Simulation summary

Crystal & Space group & Case & Functional & Result \\
\hline
Ba10N4SeS3 & P1 & - & LDA & computed bandgap 0.58 eV \\
C18H16S2 & P21/c & - & HSEsol & computed smallest valence-to-conduction band gap at the same k-point 3.476 eV \\
V3Nb3Ge2Si & P-62m & at 20 GPa & OFR2 & magnetization M 0.31 μB/atom \\
Cu$_{3}$VS$_{3}$Te & R3m & - & PBEsol & E$_{f}$ -0.53 eV atom⁻¹ \\
Y$_{10}$CdAg & Pmmm & - & PBEsol & average volume per atom 28.7 A^3/atom \\
Hf$_{2}$TeSe$_{6}$ & P$\bar{3}$1m & - & HSE06+D3(BJ) & computed bandgap 2.02 eV \\
Mn$_{2}$Ga$_{2}$Si & P$\bar{3}$m1 & (0001) biaxial strain, ε$_{∥}$ = -3%, ε$_{⊥}$ = 0 & PET-OMat-S (machine-learned potential) & strain energy E$_{s}$ 22.17 meV/atom; mean in-plane normal stress in the tension-positive convention -8.457 GPa \\
UCo2Ni2In & P-4m2 & - & r2SCAN+rVV10 & E$_{f}$ -0.06 eV atom⁻¹ \\
IrNiPd4 & Amm2 & - & BLYP & computed bandgap 0.00 eV \\
CuMoFe$_{2}$Pt$_{4}$ & P4/mmm & (001) biaxial strain, ε = +1.5% & TM & magnetization M 0.88 μB/atom \\
Nb6Mo5Ti & Immm & - & SOGGA11 & average volume per atom 16.6 A^3/atom \\
Cu2ZnGeSe4 & Pmn21 & +0.8% biaxial strain in the (100) plane & r²SCAN & strain energy E$_{s}$ 0.992 meV/atom; mean in-plane normal stress in the tension-positive convention 0.983 GPa \\